| crystal | symmetry | case | method | E_surf [J/m^2] |
|---|---|---|---|---|
| Ba3Lu4O9 | R3 | (02-27) surface | r²SCAN | 1.08 |
| (110) tetragonal Ga4HgRh5 surface | P4/mmm, no. 123 | - | r²SCAN | 1.49 |
| (100) triclinic Zr15CoO32 surface | P1, no. 1 | - | r²SCAN | 1.34 |
| (11-26) rhombohedral Ga2Co5Sm2 surface | R-3m, no. 166 | - | r²SCAN | 1.58 |